r2SCAN meta-GGA run on Fe4Zn (space group Fmmm) finished: elastic stiffness C44 = 35.4 GPa, elastic stiffness C55 = 92.2 GPa, elastic stiffness C66 = 118 GPa
r2SCAN+U run on Sr2CoO4 (space group P21/c) finished: Vzz(Co) = 3.79 ×10²¹ V/m², (Vxx − Vyy)/Vzz at the Co site = 0.35, Co quadrupolar coupling constant CQ (absolute value) = 38.5 MHz, highest NQR transition frequency for Co = 8.14 MHz
r2SCAN+rVV10 run on AgPd3Te6 (space group R3) finished: occupation n_4d per Ag atom = 9.8, Ag 4d-band center vs. EF (occupied states) = -4.77 eV, occupation n_4d per Pd atom = 9.2, Pd 4d-band center vs. EF (occupied states) = -3.72 eV, occupation n_5s per Te atom = 1.9, Te 5s-band center vs. EF (occupied states) = -11.63 eV
r2SCAN meta-GGA run on Mg4Pd2PtAu (space group R-3m) finished: theoretical band gap = 0.00 eV
r2SCAN meta-GGA run on ScHfZrAl (space group Pmmm) finished: elastic stiffness C44 = 56.6 GPa, elastic stiffness C55 = 72.9 GPa, elastic stiffness C66 = 64.2 GPa
r2SCAN+rVV10 run on C16H28O2S2Si4 (space group P-1) finished: me* = 17.00 m₀
r2SCAN meta-GGA run on K2Er4Cu4S9 (space group C2/m) (remark: 4f levels left out) finished: theoretical lowest direct bandgap = 1.26 eV
r2SCAN meta-GGA run on TaV6Al (space group Amm2) finished: Fermi-level DOS including spin-orbit effects = 1.06 per eV per atom, cohesive energy with SOC = 4.95 eV/atom
HSE06 hybrid DFT run on CaEu2ReO6 (space group P21/c) finished: theoretical band gap = 0.10 eV
r2SCAN meta-GGA run on Y8PtP3Se4 (space group R-3m) finished: CIE L* = 54, CIELAB a* = -3, b* value = -11, CIELAB chroma = 11
r2SCAN meta-GGA run on MnFe2Zn (space group P4/mmm) finished: Mn 3d partial density of states at the Fermi level per eV per Mn atom = 0.36, Fe 3d partial density of states at the Fermi level per eV per Fe atom = 0.82, Zn 3d partial density of states at the Fermi level per eV per Zn atom = 0.012
r2SCAN meta-GGA run on Ce2USe3S3 (space group P-62m) finished: shortest U–S bond length = 2.78 Å, shortest Ce–S bond length = 2.87 Å, shortest U–Se bond length = 3.03 Å